compound  space group  functional  result  measured
strontium pyroniobate  C2/m, no. 12  HSE06 hybrid DFT  theoretical band gap 5.6 eV  Sr2Nb2O7 (layered perovskite, Cmc21): band gap = 3.9 eV
C$_5$Ca$_4$Co$_3$  P$\bar{1}$, no. 2  r2SCAN meta-GGA  depth of absorption at 30.4 nm by TDDFT 18.5 nm; depth of absorption at 58.4 nm by TDDFT 23.4 nm; reflectance at 30.4 nm by TDDFT 1.72 %; reflectance at 58.4 nm by TDDFT 1.09 %  -